Simulation summary

alpha-Al2O3 [R-3c], interstitial H, charge +1, no free-carrier scattering, 1e20 defects/cm³, 300 K, relaxation-time approximation by HSE06 (partly with r²SCAN force constants) + T-matrix and Boltzmann transport (remark: the same calculation in r2SCAN missed its lab check on dopants that give free carriers; the defect's scattering is probably a little low) -> ν at 50% cumulative κL 4.6 THz, phonon mean free path at 50% cumulative thermal conductivity 57 nm
zinc-blende InAs [F4̄3m], H_As, 1E20 defects/cm3 of charge +2, H shifted off its lattice site (interstitial-like, adjacent vacancy), no phonon scattering by carriers, single-mode RTA, 300 K by PBEsol (partly with r²SCAN force constants) + T-matrix and Boltzmann transport (remark: the same calculation in r2SCAN missed its lab check on dopants that give free carriers; the defect's scattering is probably a little low; the host's gap nearly or wholly closes in this functional) -> ν at 50% cumulative κL 0.70 THz, phonon mean free path at 50% cumulative thermal conductivity 210 nm
diamond cubic Si [Fd3̄m], S_Si, q = +1, S = 1/2, n_def = 1 × 10²⁰ cm⁻³, T = 300 K, RTA solution, no scattering by free electrons or holes by r²SCAN + T-matrix and Boltzmann transport (remark: this method missed its lab check on dopants that give free carriers; leaves out scattering by the defect's spin or reorientation) -> ν at 50% cumulative κL 1.7 THz, phonon mean free path at 50% cumulative thermal conductivity 330 nm
β-SiC, Fᵢ, q = -1, defect density 1×10²⁰ cm⁻³, RTA at 300 K, without phonon-carrier scattering by r²SCAN + T-matrix and Boltzmann transport (remark: this method missed its lab check on dopants that give free carriers; the defect's scattering is probably a little low; may not be converged in the phonon mesh) -> ν at 50% cumulative κL 3.8 THz, phonon mean free path at 50% cumulative thermal conductivity 960 nm
GaInZnO₄ [R3m], Hf_Zn, single-mode RTA at T = 300 K, ordered approximant, net defect charge +2 e, 1×10²⁶ defects/m³, e-ph scattering omitted by HSE06 (partly with r²SCAN force constants) + T-matrix and Boltzmann transport (remark: the same calculation in r2SCAN missed its lab check on dopants that give free carriers; the defect's scattering is probably a little low; the real, disordered material conducts heat much less well) -> ν at 50% cumulative κL 1.4 THz, phonon mean free path at 50% cumulative thermal conductivity 220 nm
wurtzite AlN [P63mc], La on Al's site, neutral, 1e20 defects/cm³, 300 K, relaxation-time approximation by PBEsol (partly with r²SCAN force constants) + T-matrix and Boltzmann transport (remark: the same calculation in r2SCAN missed its lab check; from a small supercell, whose images affect the defect strongly) -> ν at 50% cumulative κL 6.7 THz, phonon mean free path at 50% cumulative thermal conductivity 47 nm
C [Fd-3m], H on C's site, charge -1, 2 unpaired electrons, H relaxed off the site, no free-carrier scattering, 1e20 defects/cm³, 300 K, relaxation-time approximation by PBEsol (partly with r²SCAN force constants) + T-matrix and Boltzmann transport (remark: the same calculation in r2SCAN missed its lab check on dopants that give free carriers; leaves out scattering by the defect's spin or reorientation; from a small supercell, whose images affect the defect strongly) -> ν at 50% cumulative κL 6.6 THz, phonon mean free path at 50% cumulative thermal conductivity 1100 nm
zinc-blende GeSi, Al_Ge, single-mode RTA at T = 300 K, ordered approximant, net defect charge -1 e, 1×10²⁶ defects/m³, e-ph scattering omitted by PBEsol (partly with r²SCAN force constants) + T-matrix and Boltzmann transport (remark: the same calculation in r2SCAN missed its lab check on dopants that give free carriers; the real, disordered material conducts heat much less well) -> ν at 50% cumulative κL 1.7 THz, phonon mean free path at 50% cumulative thermal conductivity 840 nm